Computed values

compound  space group  case  theory  remark  result
an N vacancy with added 2 H near the interface of SiO2 on the polar faces of Al0.25Ga0.75N  -  1.3 Å into the Al0.25Ga0.75N from interface 1, the metal face, (0001), of Al0.25Ga0.75N against SiO2  TASK  one site in one model; shallow levels aren't counted; the passivant doesn't stay bonded at the defect; the defect moves or rebonds away from this site; includes a wider rearrangement of the stack; its depth differs with its charge  stable charge with the Fermi level at the VBM of Al0.25Ga0.75N 3 e; stable charge with the Fermi level at the CBM of Al0.25Ga0.75N -1 e
fluorinated (-111) facet of m-HfO2 (θ_F = 18.3 nm⁻²)  -  F atom (bonded to Mo; F-Mo 1.81 Å) of intact adsorbed MoF6, surface concentration Γ = 0.76 nm⁻²  r2SCAN on r2SCAN+rVV10 geometries  the surface is metastable, as it has a lower form; a bond of the surface opens; less sure, as electrons probably drifted into a level that the hole pulls down  Bader charge of F (with the core hole, counting its charge) 0.08 e; adsorbate's gain of Bader electrons with the core hole (which overstates the charge transfer) 0.19
4H polytype of SiC (P6₃mc) with thallium substituted for 6.25% of its carbon atoms (3.0×10²¹ dopants per cm³)  -  neutral dopant in a periodic supercell, hexagonal site with 4 Si neighbors, undoped r2SCAN lattice parameters, 3m site symmetry, without SOC  r2SCAN  not checked against measurements; the structure may be peculiar to so small a cell; another form is close in energy, and other methods may prefer it  mean energy of the Tl p level in the conduction band (above the valence band edge) 3.22 eV; bottom of the Tl p level in the conduction band (above the valence band edge) 2.97 eV; top of the Tl p level in the conduction band (above the valence band edge) 3.65 eV; filling of the Tl p level in the conduction band 0.0 %; share on Tl of the Tl p level in the conduction band 34 %
substitutional nitrogen (N_O) near the interface in an amorphous SiO2-on-InGaZnO4 stack, both layers amorphous  -  a-InGaZnO4 side, 2.5 Å from interface 1, local coordination 1 Ga + 1 In + 1 Zn  HSE06  one site in one model; a metastable level; includes a wider rearrangement of the stack; not converged with the cell's size; this method missed its lab check  transition level above valence band of amorphous InGaZnO4 (+1/0) 1.49 eV; transition level below conduction band of amorphous InGaZnO4 (+1/0) 1.13 eV; transition level above valence band of amorphous SiO2 (+1/0) 1.86 eV; transition level below conduction band of amorphous SiO2 (+1/0) 5.61 eV
wurtzite-structure GaN containing 25 at.% strontium and 25 at.% silicon relative to total cations  -  zero stress, one Ga24Sr12Si12N48 special quasirandom structure (SQS)  HSE06  this method missed its lab check  computed band gap (counting any defect levels) 2.0 eV
La2O3(0001) (hexagonal, hydroxylated, 10.0 OH/nm²)  -  band of the antisymmetric La-O stretch of O bonded to three La and Si (mixed with the skeletal bend at Si bonded to three C and O; skeletal bend at La bonded to six O; one mode per cell) at the reacting site after the step O-H* + SiMe3(NMe2) → O-SiMe3* + HNMe2, 1.2 nm² supercell  rev-vdW-DF2  such values missed their lab check in r2SCAN+rVV10; one of several forms of this termination; the product may have lower forms; less sure, as it couples to atoms that were held  harmonic wavenumber 307 cm-1
amorphous oxide with a metal composition of In:Ga:Zn = 2:1:3  -  O atom (neighbours Zn at 2.10 Å (which has 5 O), In at 2.20 Å (5 O), In at 2.27 Å (5 O), In at 2.33 Å (6 O); 2.66 Å from the defect) at an O vacancy (charge +2; the missing O was bonded to 2 In and 2 Zn; nearest metals Zn at 2.5 Å, Zn at 2.5 Å, In at 2.5 Å, In at 3.0 Å and Zn at 3.1 Å), 1 eV line broadening, absolute energy scale set by the measured peak of ZnO  r2SCAN with half a core hole  not checked against measurements; a learned potential made the glass  peak cross-section of the O K-edge absorption (1st of 3 peaks) 1.15 Mb; peak cross-section of the O K-edge absorption (2nd of 3 peaks) 1.00 Mb; peak cross-section of the O K-edge absorption (3rd of 3 peaks) 0.45 Mb
reaction Al(N(CH3)2)2(hfac)* → Al(N(CH3)2)(hfac)* + N(CH3)2* on Al/Cu-terminated η2-CuAl(001) (axes b < c < a)  -  hfac: hexafluoroacetylacetonate  harmonic transition-state theory on rev-vdW-DF2  this method missed its lab check on barriers  log10 of the forward rate constant in s⁻¹ (200 °C) 6.2; log10 of the forward rate constant in s⁻¹ (300 °C) 7.3; log10 of the forward rate constant in s⁻¹ (400 °C) 8.1; log10 of the backward rate constant in s⁻¹ (300 °C, per site at unit coverages) 5.6; log10 of the reaction probability per collision from the gas (300 °C) 0.0
interstitial O near the interface of HfO2/SiO2 on Si(001)  -  0.9 Å into the amorphous HfO2 from interface 2, the first interface of SiO2 with HfO2, bonded to 1 Hf + 1 O + 1 Si at charge 0, bonded to 1 Hf + 2 Si at charge -2  HSE06  one site in one model; the defect moves or rebonds away from this site; its depth differs with its charge; this method missed its lab check  isotropic O-17 hyperfine coupling of the atom with the most spin (charge state -1) -62.4 MHz
slab model of the monoclinic Hf0.5Zr0.5O2 (001) surface (P21/c, free-standing, 6 cation layers)  -  planes alternating Hf and Zr, 2×1 in-plane supercell, unpassivated, 2 La substituting Hf plus 1 O vacancy per 53 Å² surface cell, dopants in the second cation layer from the lower-vacuum-level face of the undoped film  r2SCAN+rVV10  not checked against measurements; the doped film is only metastable  solution energy (taking up hexagonal La2O3 and giving off monoclinic HfO2) 0.457 eV per La; change on doping in the vacuum-level step (face with the higher vacuum level before doping minus face with the lower vacuum level before doping) 0.82 eV
clean (10-10) face of GaN in which one magnesium atom occupies the nearest like surface site sharing no bond with the reaction site  -  reaction NH3(g) → NH2* + H* (dissociative adsorption; NH2 goes to the Ga atom and H to the N atom) at two bonded surface atoms (bare Ga and bare N), surface cell area 1.32 nm²  r2SCAN+rVV10  the adsorbed state is at another site  zero-point correction to the activation barrier (from the adsorbed state) -0.15 eV; zero-point correction to the adsorption energy before reaction 0.12 eV
amorphous In-Ga-Zn oxide (In:Ga:Zn = 1:1:4)  -  Zn atom (bonded to 4 O; 3.73 Å from the defect) at an O vacancy with one H 4.2 Å away (charge -1; as H on metal; the missing O was bonded to 4 Zn; the metals nearest to the vacant site are Zn at 1.5 Å, Zn at 1.7 Å, In at 2.1 Å, Zn at 2.7 Å and Zn at 3.3 Å)  HSE06 on r2SCAN geometries  such values missed their lab check; a learned potential made the glass; it may ionize in a larger cell; metals trap two of the electrons, and in HSE06 such forms are almost never as stable as charge +1  quadrupole coupling C_Q of ⁶⁷Zn -21.7 MHz
heavily doped GaP (F-43m) with 1.56% substitution of Ga by Be ([Be] = 3.9×10²⁰ cm⁻³)  -  periodic dopants in the neutral charge state, lattice vectors of the r2SCAN-relaxed undoped host, spin-orbit effects omitted  LAK on r2SCAN geometries  the same calculation in HSE06 missed its lab check  optical effective mass of the holes 0.479 m_e; unscreened plasma energy 1.05 eV
cubic yttria  -  H at an interstitial site next to H at an interstitial site (H_i–H_i), charge +1, spin 1/2, about C1 symmetry, nucleus: O with 4 Y at 2.24 to 2.32 Å and 1 H at 2.54 Å, 2.54 Å from the atom with the most spin  PBEsol on HSE06 geometries  this charge is never the stable one  isotropic ¹⁷O hyperfine coupling a -9.32 MHz; axial ¹⁷O hyperfine coupling b (A∥ = a + 2b) -9.65 MHz; quadrupole coupling eQVzz/h of ¹⁷O -1.24 MHz; net spin on the atom (in its Voronoi cell) 0.060 electrons
hydroxylated α-cristobalite SiO2(101) surface with a single-silanol density of 4.9 OH/nm²  -  etch step (*O)SiF3 + HF(g) + NH3(g) → *OH + NH3(g) + SiF4(g) (HF breaking the last Si-O back bond, with NH3 as the proton's relay; once the site has reacted with 2 HF), surface unit cell of 1.63 nm²  RPBE//r2SCAN+rVV10  not checked against measurements; a proton is already shared or passed in the adsorbed state  co-adsorption energy of both molecules before reaction (negative if bound) -0.85 eV
chlorinated α-Al2O3(0001) (terminal Cl density 5.1 nm⁻², bridging OH density 5.1 nm⁻²)  -  reaction O-H* + SiCl4 → O-SiCl3* + HCl (first ligand exchange), 1.37 nm² surface cell  r2SCAN+rVV10  -  length of the new Si-O bond in the product 1.63 Å
orthorhombic titanium disilicide (TiSi₂)  No. 63  Ti-site K, rich limits from the elemental reference phases or the onset of spontaneous vacancy formation, neglecting secondary compound phases  PBEsol on r2SCAN geometries  not checked against measurements  solution energy (Ti-rich, K from bulk K) 6.06 eV; solution energy (Si-rich, K from bulk K) 4.05 eV
wurtzite InN  P63mc  Sc on In's site  HSE06  this method missed its lab check  only stable charge 0.00 e
bare cubic TaN(100), distorted  -  Cl atom (bonded to Si, and to Ta of the surface; Cl-Si 2.28 Å, Cl-surface Ta 2.62 Å; one of 2 alike) of intact adsorbed Si2Cl6, coverage 0.65 per nm²  r2SCAN on r2SCAN+rVV10 geometries  the thin slab distorts; the surface is metastable, as it has a lower form; partly dissociated, with a bond stretched by over 18%  Bader charge of Cl (ground state) -0.70 e; Bader charge of Cl (with the core hole, counting its charge) -0.07 e; adsorbate's gain of Bader electrons with the core hole (which overstates the charge transfer) 0.61
bare molybdenum (110) substrate  -  band of the antisymmetric deformation of CH3 bonded to Ga and Mo (the lower in wavenumber of 2 such; one mode per cell) at the reacting site after the step GaMe3 → GaMe2* + Me*, 1.1 nm² supercell  r2SCAN+rVV10  such values missed their lab check in r2SCAN+rVV10; the product may have lower forms  harmonic wavenumber 1361 cm-1; harmonic wavenumber with D in place of H 983 cm-1
amorphous Ga-Zn oxide (Ga:Zn = 1:5)  -  Zn atom (with a share of the trapped electrons; neighbours O at 1.98, 2.07 and 2.09 Å; nearest metal Zn at 2.54 Å; 1.74 Å from the defect) at an O vacancy (charge 0; the missing O was bonded to 4 Zn; nearest metals Zn at 1.3 Å, Zn at 1.7 Å, Zn at 1.8 Å, Zn at 2.9 Å and Zn at 3.5 Å)  r2SCAN  such values missed their lab check; a learned potential made the glass  quadrupole coupling C_Q of ⁶⁷Zn 14.8 MHz; field-gradient asymmetry η 0.67
wurtzite AlN  P63mc  Na on Al's site, charge +2, spin 1, about C3v symmetry, nucleus: N with 3 Al at 1.91 Å and 1 Na at 2.28 Å, 3.58 Å from the atom with the most spin  PBEsol on HSE06 geometries  the ground state is unsure; may be spin-contaminated  isotropic ¹⁴N hyperfine coupling a -5.39 MHz; axial ¹⁴N hyperfine coupling b (A∥ = a + 2b) -10.8 MHz; quadrupole coupling eQVzz/h of ¹⁴N 4.34 MHz; net spin on the atom (in its Voronoi cell) -0.462 electrons
amorphous oxide with a metal composition of In:Ga:Zn = 1:4:1  -  In atom (bonded to 5 O; to 6 O without the defect; 3.15 Å from the defect) at interstitial H (charge +1; as a hydroxyl; nearest metals Ga at 2.4 Å, Ga at 2.4 Å, Zn at 2.4 Å, Ga at 2.8 Å and Zn at 3.1 Å)  HSE06 on r2SCAN geometries  such values missed their lab check, which had only other elements; a learned potential made the glass  quadrupole coupling C_Q of ¹¹⁵In 217 MHz
reaction HN(CH3)2* → N(CH3)2* + H* on Al-terminated γ-TiAl(110) precovered with 8.8 C per nm²  -  1.37 nm² surface supercell  harmonic transition-state theory on r2SCAN+rVV10//rev-vdW-DF2  the same calculation in rev-vdW-DF2 missed its lab check on clean surfaces' barriers; the layer has a lower arrangement that the search missed; the surface itself rearranges; counts from the reactant's rearranged layer; may include a further rebuilding of the surface; the layer is metastable; any barrier to entering the layer is left out; the slab's lower magnetic state isn't used  log10 of the reaction probability per collision from the gas (300 °C, if the layer doesn't block it) 0.0
amorphous Si3N4 terminated with 4.3 F atoms and 4.3 NH groups per nm²  -  etch step (*N)SiF3 + HF(g) + H2O(g) → *NH + H2O(g) + SiF4(g) (HF breaking the last Si-N back bond, with H2O as the proton's relay; once the site has reacted with 2 HF), Si center with bond distances of 1.57, 1.57 and 1.58 Å to F and 1.68 Å to N before reaction, 1.68 Å bond cleaved, 1.16 nm² simulation cell  transition-state theory on RPBE//r2SCAN+rVV10  r2SCAN+rVV10 missed its lab check on barriers; a higher saddle may lie on the way; its edge-sharing tetrahedra may be unusually reactive; one patch of a glass that a learned potential made; one site of one small amorphous model; the reference surface relaxed to a lower form; the surface is metastable, as it has a lower form  log10 of the rate constant of crossing the barrier in s⁻¹ (from the adsorbed state, 25 °C) -13.7; log10 of the rate constant of crossing the barrier in s⁻¹ (from the adsorbed state, 250 °C) -3.7; log10 of the rate constant of crossing the barrier in s⁻¹ (from the adsorbed state, 600 °C) 1.6
cubic quicklime (CaO)  Fm-3m  cleavage along the (100) plane, calcium and oxygen in the top layer of each fracture surface, split between planes spaced 2.40 Å apart  r2SCAN  -  rigid separation energy (at a rigid opening of 0.15 Å) 0.072 J/m²; rigid separation energy (at a rigid opening of 0.3 Å) 0.229 J/m²; rigid separation energy (at a rigid opening of 0.45 Å) 0.415 J/m²; rigid separation energy (at a rigid opening of 0.6 Å) 0.599 J/m²; rigid separation energy (at a rigid opening of 0.8 Å) 0.820 J/m²; rigid separation energy (at a rigid opening of 1.05 Å) 1.043 J/m²
gaseous Mn(hfac)2(C3H6O)2 (C3H6O has SMILES CC(C)=O)  -  from the crystal with space group Cc, an ordered model of a disordered crystal  r2SCAN on an unrelaxed geometry taken from a crystal  -  energy of the S = 3/2 state relative to the S = 5/2 state 142 kJ/mol; energy of the S = 1/2 state relative to the S = 5/2 state 188 kJ/mol
zinc-blende GaAs  F-43m  Ga on As's site next to Si on As's site, charge +1, spin 1, about Cs symmetry, nucleus: Si with 4 Ga at 2.36 to 2.45 Å, part of the defect, 4.05 Å from the atom with the most spin  DD-PBE0 on HSE06 geometries  the ground state is unsure  net spin on the atom (in its Voronoi cell) 0.005 electrons
gaseous Bi(OH)  -  name: hydroxobismuth  G0W0@ωB97X-D3(BJ)//ωB97X-D3(BJ)  not checked against measurements  binding energy of occupied level 1 (counted from the highest, with levels of like energy grouped) 8.0 eV; binding energy of occupied level 2 (counted from the highest, with levels of like energy grouped) 8.3 eV; binding energy of occupied level 3 (counted from the highest, with levels of like energy grouped) 11.1 eV; binding energy of occupied level 4 (counted from the highest, with levels of like energy grouped) 11.3 eV; binding energy of occupied level 5 (counted from the highest, with levels of like energy grouped) 11.8 eV; binding energy of occupied level 6 (counted from the highest, with levels of like energy grouped) 14.7 eV
zircon-type hafnium silicate  -  La dopant on a Hf site (La_Hf), charge 0, spin 1/2, about C1 symmetry, nucleus: O with 1 Si at 1.66 Å and 2 Hf at 2.18 to 2.29 Å, 2.25 Å from the atom with the most spin  HSE06  the defect's images may have set the spin's place  net p spin on the atom (in its PAW sphere) 0.288 electrons
reaction Zr(cyclo[CCHCHCHCH])Cl3* → ZrCl3* + cyclo[CCHCHCHCH]* on Si-terminated ZrSi2(021) (axes c < a < b)  -  -  RPBE//rev-vdW-DF2  close to its periodic image, so may depend on the cell's size; DFT didn't follow the whole path  activation barrier from the adsorbed reactant 1.00 eV
gas-phase abstraction WH2Cp2 + O → WHCp2 + OH  -  -  ωB97M-V//ωB97X-D3(BJ)  this method missed its lab check on activation energies; the saddle lies below the separated products; strong spin-orbit coupling is left out  activation enthalpy at 298 K (from separated reactants, triplet path) -161.1 kJ/mol